First-principles data

At the HSE06 level, In4 S6 Se2 Ti1 in R3m shows a calculated bandgap of 1.8 eV.
At the r²SCAN level, Mo15 O47 Pt1 in P1 shows a bulk modulus B_0 of 31 GPa.
At the r²SCAN level, N5 Na1 O1 Sr2 Ti3 in P4/nmm shows a ΔH_f of -1.8 eV/atom.
At the r²SCAN level, Al4 Ga2 O9 in C2/m shows a cell volume per atom of 10 Å3/atom.
At the band alignment (HSE06, as a correction to r2SCAN+rVV10) level, the (11-26) surface of Ba2Sr2ZnTiSb2O12 in R-3 (against: water) (remark: about 1.1 eV more on a face of like energy) shows a HSE06 driving force for photocatalytic H₂ evolution at pH 7 of 1.28 eV.
At the r²SCAN level, N3 Pt2 Ti4 in P3̄m1 shows a crystallographic density D_x of 9.94 g/cc, a decomposition energy (negative if stable) of 86 meV/atom, a cohesive energy of 6.48 eV/atom and an electronic density of states at the Fermi level N(E_F) of 0.50 per eV per atom.
According to r²SCAN, Hf8 N7 O1 in Fm3̄m has a ΔH_f of -1.9 eV/atom.
At the r²SCAN level, ordered Mg₀.₅Zn₀.₅Co in I4/mmm (remark: the magnetic order is undecided) shows a total magnetic moment per atom of 0.7 μB per atom.
According to r²SCAN, the (001) surface of Zn2P2S6 in P-1 has a γ_surf of 0.0 J m⁻².
According to PBEsol, C4 Ta1 Ti1 W2 in R3̄m has a total magnetic moment per atom of 0.0 μB per atom.
According to rev-vdW-DF2, YCCl in C2/m has a crystallographic density D_x of 3.83 g/cc, a decomposition energy (negative if stable) of 17 meV/atom and an electronic density of states at the Fermi level N(E_F) of 0.27 per eV per atom.
At the r2SCAN+rVV10 level, F3 In1 Mg1 in Pm3̄m shows a ΔH_f of -3.0 eV/atom.